Computed values

With optB86b-vdW on r2SCAN geometries, we obtain for a Zn-for-Os substitution in OsAl in Pm-3m (rich limits set by the pure elements or spontaneous vacancies, ignoring other compounds) (remark: not checked against measurements) a dissolution energy of Zn from bulk Zn (Os-rich) of 0.37 eV and a dissolution energy of Zn from bulk Zn (Al-rich) of -0.36 eV.
With r2SCAN+rVV10, we obtain for the reaction O-Zr(NMe2)3* + O3 → O-Zr(NMe2)2(NMeCH2-OOOH)* (oxidant's insertion; following O-H* + Zr(NMe2)4 → O-Zr(NMe2)3* + HNMe2; the grafted Zr is bonded to one O and one OH of the surface) on alpha-cristobalite SiO<sub>2</sub> (101) surface, single silanol coverage 4.9 /nm² (1.63 nm² cell) (remark: not checked against measurements; a higher saddle may lie on the way; a lower path may exist; a spin crossing wasn't calculated; an electron probably moves on adsorption; its electronic state is in doubt; one determinant describes ozone poorly; other bonds change too; the starting surface has a lower form; the surface has already gained unpaired spins) a ΔE‡ (from the adsorbed state) of 1.24 eV.
With RPBE on r2SCAN geometries, we obtain for a Bi-for-N substitution in NbN in P-6m2 (remark: not checked against measurements) an E<sub>sol</sub>(Bi) vs. bulk Bi and N<sub>2</sub> of 11.69 eV.
With r2SCAN on HSE06 geometries, we obtain for the complex formed by a vacant Ga site and a Se-for-As substitution in GaAs (charge -1, spin 1/2, about Cs symmetry, nucleus: As with 4 Ga at 2.45 to 2.47 Å, 4.16 Å from the atom with the most spin, mean of 2 alike) (remark: probably depends on the cell's size; rough, as it's sensitive to the k-mesh) a ⁷⁵As NQCC of 9.74 MHz.
With r2SCAN, we obtain for B diffusion along the [1-100] symmetric tilt boundary with a (11-23) boundary plane in hcp Ru (remark: this method missed its lab check) an energy of substitutional B relative to the lowest-energy B configuration there of 1.30 eV and an interstitial B energy relative to the most stable B site there of 0.00 eV.
Calculations on a Ga atom (with a share of the trapped electrons; neighbours O at 1.86, 1.90 and 1.91 Å; nearest metal In at 2.61 Å; 1.95 Å from the defect) at an O vacancy with one H 4.2 Å away (charge -1; as H on metal; the missing O was bonded to 2 In and 2 Ga; the metals nearest to the vacant site are In at 1.6 Å, Zn at 1.8 Å, Ga at 1.9 Å, Ga at 3.1 Å and Ga at 3.6 Å) in amorphous In-Ga-Zn oxide (In:Ga:Zn = 2:3:1) with LAK on r2SCAN geometries (remark: such values missed their lab check; a learned potential made the glass; it may ionize in a larger cell; metals trap two of the electrons, and in HSE06 such forms are almost never as stable as charge +1) yield a ⁷¹Ga quadrupolar coupling constant C_Q of -13.3 MHz and an EFG tensor asymmetry of 0.68.
Calculations on the reaction O(surface) + 2 HF(g) → 2 F(surface) + H2O(g) on tetragonal SrTiO<sub>3</sub>(001) with SrO termination, initially bare, after exchange of 5.0 O/nm², each for 2 F (1.21 nm² cell) with HSE06//r2SCAN+rVV10 (remark: not checked against measurements; a rebuilt layer, which a real surface needn't reach) yield a ΔE<sub>r</sub> averaged over coverage from 0 to this value of -2.59 eV and an average ΔE of reaction over the coverage range from 2.5 per nm² to the present coverage of -2.66 eV.
With r2SCAN, we obtain for Ti solute occupying a host-atom site in the Σ5 (310)/[001] symmetric tilt GB of fcc Cu (one Ti atom per 0.20 nm² of boundary, pulled along its normal at 0 K with the lateral lattice held, 40-site bicrystal 3.6 Å across at its narrowest with boundaries 12 Å apart, strain counted from the clean bicrystal's length) a distance between the Cu-Ti neighbours that the load stretches most (at the highest stress) of 3.90 Å, a R<sub>void</sub>,max at the highest stress, to the nearest nuclear center of 2.2 angstrom and a maximum lateral displacement between neighbouring atoms at peak stress of 0.2 angstrom.
Calculations on the complex formed by a vacant Zn site and an Ag-for-Zn substitution in ZnO (charge 0, spin 1/2, about Cs symmetry, nucleus: Zn with 4 O at 1.97 to 1.98 Å, 2.99 Å from the atom with the most spin) with DD-PBE0 on HSE06 geometries (remark: the isotropic part lacks core polarization) yield a ⁶⁷Zn isotropic hyperfine interaction A<sub>iso</sub> of -3.90 MHz and a ⁶⁷Zn anisotropic hyperfine constant b (A∥ = a + 2b) of 0.07 MHz.
Calculations on the aqueous cleavage of the Ge-O bond of Ge(GeH3)3-OH (a cluster model of germanium) by F⁻ (3 further explicit waters, etchant at 1 mol/L, associative path) with LC-ωPBE-D3(BJ)/SMD//B3LYP-D4 (remark: this method missed its lab check; the change with temperature is unreliable; rough, as its top isn't a saddle) yield a log₁₀(k<sub>TST</sub>/s⁻¹) per bond (80 °C, [etchant] = 1 M) of -1.0.
Calculations on the reaction Se-Se + H2S → Se-SH + H-Se of one molecule with one Se-Se bond in amorphous GeSe<sub>2</sub> network (at one 2.35 Å bond picked as typical, with the attacked Se bonded to 1 Se and 1 Ge, and the leaving Se to 1 Se and 1 Ge at an angle of 94° to the bond) with transition-state theory on r2SCAN+rVV10 (remark: not checked against measurements; a learned potential made the glass; the highest of 2 saddles; leaves out any barrier to the bond's final parting; a higher saddle may lie on the way; no tunnelling or back reaction) yield a log10(A/s⁻¹) at 900 °C (ZPE term included in A) of 12.8.
Calculations on wz-GaN:Mg,Sn with 4.17% Mg and 4.17% Sn as percentages of all cation sites (stress-free, one quasi-random Ga44Mg2Sn2N48 cell, uniform polarization reversal through the layered hexagonal structure) with r2SCAN (remark: the same calculation in r2SCAN+rVV10 missed its lab check; real films switch at far lower fields) yield an intrinsic coercive field from the maximum slope of the switching path, forward of 37.5 MV/cm and a backward intrinsic coercive field (maximum-slope estimate from the switching path) of 37.0 MV/cm.
Calculations on O trapped at a vacancy of Ti in TiC in Fm-3m (O next to 5 Ti and 2 C, host C displaced off the lattice sites, including the vacancy's formation, O taken from O2 gas, removed Ti referred to the pure element) with PBEsol on rescaled r2SCAN geometries (remark: not checked against measurements) yield an energy of solution ΔE<sub>sol</sub> (ZPE not included) of 0.96 eV and a dissolution energy with r2SCAN zero-point correction of 0.99 eV.
With LDA, we obtain for polar orthorhombic (Pca21) ZrO2 with La on 3.12% of the cation sites and H on 1.56% of the anion sites (stress-free, one quasi-random Zr31LaO63H cell, single domain, axis 1 the long one and 3 along the polarization as counted from fluorite) (remark: not checked against measurements) a piezoelectric strain constant d<sub>33</sub> of -3.6 pm/V, a piezoelectric strain constant d<sub>31</sub> of -0.8 pm/V, a piezoelectric strain constant d<sub>32</sub> of -2.8 pm/V, a piezoelectric strain constant d<sub>15</sub> of -2.0 pm/V, a piezoelectric strain constant d<sub>24</sub> of 8.5 pm/V and a clamped-film piezoelectric coefficient d33,f along c of -4.91 pm/V.
Calculations on Al(CH<sub>3</sub>)<sub>2</sub> adsorbed on the Al-terminated RuAl(100) surface precovered with 14.9 Al atoms/nm² (1.07 nm² cell) with rev-vdW-DF2 (remark: the layer is metastable) yield a net Bader charge of the adsorbate of 0.49 e, a change in work function due to adsorption of 0.24 eV and a highest adsorbate normal-mode frequency (harmonic approximation) of 3005 cm⁻¹.
Calculations on the reaction Si-O + HCl → Si-Cl + H-O of one molecule with one Si-O bond in amorphous SiOCN with 11 at.% H (Si<sub>40</sub>O<sub>40</sub>N<sub>18</sub>C<sub>10</sub>H<sub>14</sub> model) (at one 1.66 Å bond picked as typical, with the attacked Si bonded to 2 O, 1 N and 1 C, and the leaving O to 2 Si at an angle of 120° to the bond, in the product) with r2SCAN+rVV10 (remark: the glass is a bond-switching model) yield a d(Si–O) between the attacked and leaving atoms of 3.03 angstrom, a distance between the attacked Si and the Cl of the molecule of 2.09 angstrom, a Cl(molecule)–H(transferred) distance of 2.54 angstrom and a r(leaving O···transferred H) of 0.96 angstrom.
With rev-vdW-DF2, we obtain for the band of the symmetric B-H stretch of BH2 bonded to Si (one mode per cell) at the reacting site after the step BH3(g) → BH2* + H* (at the two atoms of one dimer (bare Si and bare Si)) on clean Si0.25Ge0.75(001)-2×1 (2.5 nm² cell) (remark: not checked against measurements; the product may have lower forms) an infrared band strength per cell for out-of-plane polarisation of 25 km/mol.
With r2SCAN, we obtain for an oxygen vacancy near the a-Al<sub>2</sub>O<sub>3</sub>/β-Ga<sub>2</sub>O<sub>3</sub>(-201) interface (1.1 Å into the β-Ga2O3 from interface 1, at a site bonded to 3 Ga) (remark: one site in one model; shallow levels aren't counted) a most stable charge state q with Fermi level at the valence-band maximum of β-Ga<sub>2</sub>O<sub>3</sub> of 2 e and a most stable charge state q with Fermi level at the conduction-band minimum of β-Ga<sub>2</sub>O<sub>3</sub> of 0.00 e.
With PBEsol, we obtain for Mo substituting for Si at the coincidence interface of C54 TiSi2(001) with Si-terminated 3C-SiC(111) (one solute atom per 0.59 nm², matched at 3:7 surface cells, rotated by 10.7°, SiC strained by 1.6% and 1%, with a the shortest axis and c the longest) (remark: the same calculation in r2SCAN missed its lab check; an idealized interface, with no sites tried inside the SiC; includes a transfer of charge that parted faces wouldn't have) a free-surface minus interface segregation energy per solute atom (Rice-Wang, negative = embrittling), with the solute on the SiC fracture surface of 2.98 eV.
Calculations on a Si₂Ge-back-bonded Ge dangling bond near the interface of SiO<sub>2</sub> with strain-free Si<sub>0.5</sub>Ge<sub>0.5</sub>(001) (0.5 Å into the Si0.5Ge0.5 from interface 2, total charge 0, reaction: Ge-H + NH3 → Ge-NH2 + H2) with r2SCAN + harmonic transition-state theory (remark: one path at one site in one model; an end point may not be fully relaxed; the path dips below its start; only H's modes are counted; no tunnelling; not checked against measurements) yield a KIE (k<sub>H</sub>/k<sub>D</sub>) of the forward reaction at 125 °C of 3.9 and a KIE (k<sub>H</sub>/k<sub>D</sub>) of the forward reaction at 400 °C of 2.4.
Calculations on BiF<sub>5</sub> sublimation as Bi<sub>2</sub>F<sub>10</sub> vapor (2 formula units per gas molecule) (chain structure, space group I4/m, 1 formula unit per primitive cell) with rev-vdW-DF2 (remark: this method missed its lab check on differences between like compounds; probably too high, as the crystal has no thermal expansion or disorder; the crystal's bond lengths may be wrong, to judge by measurements) yield an entropy of sublimation at 298 K and 1 bar of 200 J/(mol K).
Calculations on the second transition state in the aqueous oxidation of the Si-Si bond of SiHF2-SiH3 (a cluster model of silicon) by H2O2 with HCl (3 further explicit waters, etchant at 1 mol/L, its parts already together, multistep oxidation; at this point: 2 Si-O bonds form, Si-Si breaks, O-O breaks and H transfer) with ωB97M-V/SMD//B3LYP-D4 yield a bond order (Wiberg) of the Si–Si linkage to the departing fragment of 0.74, an IAO atomic charge at the Si centre of 1.40 e, a leaving Si atom charge (IAO) of 0.33 e and a Wiberg bond order of the Si–O bond being formed of 0.04.
Calculations on the reaction SiCl* + H* → HCl* + Si* on Ni/Si-terminated NiSi(010) (axes b < a < c) with harmonic transition-state theory on RPBE//rev-vdW-DF2 (remark: only an estimate, as no saddle converged) yield a log10 of the forward rate constant in site⁻¹ s⁻¹ at 200 °C and unit coverages of -3.4, a log10 of the forward rate constant in site⁻¹ s⁻¹ at 300 °C and unit coverages of -0.4, a log10 of the forward rate constant in site⁻¹ s⁻¹ at 400 °C and unit coverages of 1.6 and a log10 k<sub>b</sub> (s⁻¹ per site, unit coverages) at 300 °C of 12.3.
With PBEsol on HSE06 geometries, we obtain for the complex formed by a Be-for-B substitution and an Al-for-B substitution in h-BN (at the measured lattice, charge 0, spin 1/2, about C1 symmetry, nucleus: N with 3 B at 1.43 to 1.47 Å, 2.4 Å from the atom with the most spin) an isotropic hyperfine parameter A<sub>iso</sub> of ¹⁴N of 3.46 MHz, a ¹⁴N anisotropic hyperfine constant b (A∥ = a + 2b) of 2.56 MHz, a ¹⁴N NQCC of 0.61 MHz and a N↑ − N↓ in the atom's Voronoi cell of 0.045 electrons.